DFT results

We ran DD-RSH-CAM on bismuth at the dysprosium position in cubic dysprosium sesquioxide (site 8a, first coordination shell 6 × O, average site–O distance 2.28 Å) and found that its distance from the Bi atom to its nearest neighbour, O (charge +2) is 2.09 Å, its displacement of the Bi atom from the lattice site (charge +2) is 0.00 Å, its distance from the Bi atom to its nearest neighbour, O (charge 0) is 2.33 Å, its displacement of the Bi atom from the lattice site (charge 0) is 0.00 Å, its distance from the Bi atom to its nearest neighbour, O (charge -2) is 2.30 Å and its displacement of the Bi atom from the lattice site (charge -2) is 0.74 Å.